Formula, Space group, Theory, 400–700 nm absorption cross section per volume of a sphere in water in the small-particle limit [μm²/μm³], 700–1350 nm absorption cross section per volume of a sphere in water in the small-particle limit [μm²/μm³]
Ca2LaBiN, P4/mmm, r2SCAN+rVV10, 7.1, 17
V4SiC3, P63/mmc, r2SCAN meta-GGA, 13, 4.5
Hf2CuZn3, Pmm2, r2SCAN meta-GGA, 19, 6.7
MgRh4Zn8, #139, r2SCAN meta-GGA, 27, 6.0
PdCu2Au, #123, r2SCAN meta-GGA, 21, 4.7
Zr5BiAs2, #140, r2SCAN meta-GGA, 16, 5.3
ScHfZnAl, #99, r2SCAN meta-GGA, 13, 3.7
La2Zn2Sn, #65, r2SCAN meta-GGA, 17, 6.2